HSE06 gives the (0001) facet of Ir3V (space group P6_3/mmc) (6.5 Å thick film) a DOS within ~0.2 eV of EF of 0.806 states/eV per atom. r²SCAN+D3(BJ) predicts that TaZrHfS6 (space group Cm) has a DOS within ~0.2 eV of EF of 0.313 states/eV per atom. LDA predicts that NbGe (space group P2_13) has a DOS within ~0.2 eV of EF of 0.530 states/eV per atom. LDA gives the (0 0 1) facet of Al4NiSc2Ge2 (space group I4/mmm) (9.3 Å thick film) a DOS within ~0.2 eV of EF of 0.592 states/eV per atom. EV93 gives a film with its surfaces parallel to the (100) planes of SnRuCa (ca. 9 Å thick, in the ordered crystal's own setting, outermost Ca sites occupied by Sr) a DOS within ~0.2 eV of EF of 0.741 states/eV per atom. HSE06 predicts that the (10-10) facet of AlGa2Rh4Y (space group R-3m) (6.2 Å thick film) has a DOS within ~0.2 eV of EF of 0.334 states/eV per atom. PBEsol gives the (110) surface of CaMgAuIn (space group Cmc21) (8.2 Å film) (remark: doubtful) a DOS within ~0.2 eV of EF of 0.569 states/eV per atom. PBEsol predicts that Fe9Ge (space group C2/m) has a DOS within ~0.2 eV of EF of 0.913 states/eV per atom, a spin polarisation of the electronic states near the Fermi level of -0.60 %, an isotropic shear modulus μ (Hill approximation) of 90.78 GPa, a VRH-averaged elastic modulus E of 234.4 GPa, a maximum local spin moment of 2.342 μB and a Poisson's ratio (Voigt–Reuss–Hill average) of 0.291. OFR2 gives Sn2IrRhBa (space group I-4m2) a DOS within ~0.2 eV of EF of 0.408 states/eV per atom. r²SCAN+D3(BJ)-ATM predicts that the (11-20) facet of IrSr6Ba8 (space group R-3) (11.4 Å thick film) has a DOS within ~0.2 eV of EF of 1.203 states/eV per atom. HSE06 predicts that the (1 0 1) facet of MoTi4 (space group I4/m) (8.7 Å thick film) has a DOS within ~0.2 eV of EF of 0.868 states/eV per atom. HSE06 gives the (1 1 0) facet of Pd2TiSc (space group P4/mmm) (4.5 Å thick film) (remark: doubtful) a DOS within ~0.2 eV of EF of 0.861 states/eV per atom.